Formula & Symmetry & System & Theory & Remark & Result & experiment \\
\hline
PbAgDy & No. 186 & - & PET-OMat-S (machine-learned potential) & - & volume 25.2 Å³/atom & - \\
NbVRu2 & P4/mmm & - & PBEsol & - & volume 14.3 Å³/atom & - \\
infinite-layer CuSrO2 & - & substitutional Ge on the Cu site, site fraction 1/8 & PET-OMAD-S (machine-learned potential) & - & substitution energy -1.33 eV & - \\
GaPt3O8 & No. 166 & substitutional Hg on the Ga site, site fraction 1/4 & rVV10 & - & substitution energy 4.76 eV & - \\
Ti3Se & No. 1 & substitutional S on the Se site, site fraction 1/8 & r2SCAN & - & density of states within about 0.4 eV of the Fermi level 0.779 states/eV per atom & - \\
AuPt2Ba6 & No. 162 & neutral Au-on-Pt antisite, 27-atom supercell & SG4 & - & density of states within about 0.4 eV of the Fermi level 0.709 states/eV per atom & - \\
Ag3MgCa2 & No. 164 & - & PET-OMAD-S (machine-learned potential) & - & shear modulus (Hill average) 13.82 GPa; Young's modulus (Hill average) 37.63 GPa; elastic constant C11 67.25 GPa; elastic constant C12 38.42 GPa; elastic constant C13 29.21 GPa; elastic constant C33 78.84 GPa & - \\
W4Ta2CN5 & No. 156 & - & SevenNet-0 (machine-learned potential) & - & shear modulus (Hill average) 97.44 GPa; Young's modulus (Hill average) 267.1 GPa; elastic constant C11 471.7 GPa; elastic constant C12 269.1 GPa; elastic constant C13 216.9 GPa; elastic constant C33 801.1 GPa & - \\
SnGaMg4 (101) surface & No. 123 & film thickness 3.8 Å & HISS & doubtful: it includes the strain energy of another functional's geometry & surface energy 0.60 J/m2 & - \\
Ni2Rh2AsP & No. 99 & - & HSEsol & - & density of states within about 0.4 eV of the Fermi level 0.099 states/eV per atom & - \\
VW2GeSi5 & I4mm & (110) surface, 4.5 Å film & PBEsol & - & work function 4.53 eV & - \\
CsCl-type CsH (110) surface & No. 221 & film thickness 15.8 Å & WC & doubtful: it includes the strain energy of another functional's geometry & surface energy 0.18 J/m2 & - \\
V3TiO8 & No. 71 & - & SevenNet-l3i5 (machine-learned potential) & - & volume 10.4 Å³/atom & - \\
PtLi8O6 & No. 148 & substitutional N on the O site, x_N = 16.7% & WC & doubtful & calculated widest gap near the Fermi level 1.408 eV & - \\
GeSb2Te4 & R-3m & under +1.5% of biaxial strain in the (0001) plane (on the ordered crystal's own axes) & r2SCAN & - & density of states within about 0.4 eV of the Fermi level 0.419 states/eV per atom & - \\
Ag2CaC2O6 & No. 148 & substitutional Pb on the Ag site, site fraction 1/8 & BLYP+D3(BJ) & - & net spin moment of the cell 0.968 μB; largest spin moment on one atom 0.237 μB & - \\
Al5GaAg & No. 123 & neutral vacant Ag site, 28-atom cell, chemical potentials of the pure elements & LAK & doubtful: it includes the strain energy of another functional's geometry & formation energy 0.82 eV & - \\
Rh2Ir7 (10-10) surface & No. 162 & film thickness 8.1 Å & HSE06 & - & work function 4.59 eV & - \\
PbTa8 & No. 139 & - & OFR2 & - & calculated band gap 0.00 eV & - \\
Ga2SSeTe & No. 9 & - & PBEsol & without LO-TO splitting & highest zone-center phonon 380 cm-1 & - \\
mullite-type Al4Bi2O9 & - & substitutional Cd on the Al site (6-fold site), site fraction 1/8 & r2SCAN & doubtful & substitution energy 7.74 eV & - \\
Al5NiY & No. 123 & substitutional Hf on the Y site, site fraction 1/4 & r2SCAN & - & substitution energy 0.17 eV & - \\
Ag3LiSc4Se8 & No. 82 & - & r2SCAN & - & calculated band gap 0.88 eV & - \\
Cu2P (111) surface & No. 225 & film thickness 12.5 Å & r2SCAN+D3(BJ) & - & work function 4.70 eV & - \\
Zn3Sr (100) surface & No. 12 & film thickness 6.1 Å & PBEsol & - & surface energy 0.70 J/m2 & - \\
Al2ZnCu2 (100) surface & No. 59 & film thickness 8.1 Å & r2SCAN+rVV10 & - & density of states within about 0.2 eV of the Fermi level 0.333 states/eV per atom & - \\
V6MoFe & P4/mmm & neutral Mo vacancy, 32-atom cell & HSE06 & - & density of states within about 0.4 eV of the Fermi level 0.832 states/eV per atom & - \\
MnAu3 & - & (0001) film, about 9 Å thick, with Pt for the outermost Au & PBEsol & - & mean distance to the nearest neighbour 2.722 Å; height between the outermost atoms 6.896 Å; distance from a replaced site to the nearest atom of the rest of the film 2.643 Å & - \\
Sc6WSb2 & P31m & Zr substituting for Sc (11-fold site), 1 in 18 & rev-vdW-DF2 & doubtful: it includes the strain energy of another functional's geometry & substitution energy 0.30 eV & - \\
Mg2Ga5 & I4/mmm & neutral Ga vacancy (8-fold site), 28-atom cell & PBEsol & - & density of states within about 0.4 eV of the Fermi level 0.322 states/eV per atom & - \\
CaCuO2 & Cmcm & (001) surface, 3.8 Å film & HSE12s & - & calculated band gap 1.19 eV & bulk CaCuO2 (P4/mmm): band gap = 1.5 eV \\
Ti2PtAl3 & P63/mmc & (10-10) surface, 4.5 Å film & PBEsol & - & density of states within about 0.2 eV of the Fermi level 1.066 states/eV per atom; spin polarisation near the Fermi level 11.35 %; largest spin moment on one atom 0.624 μB & - \\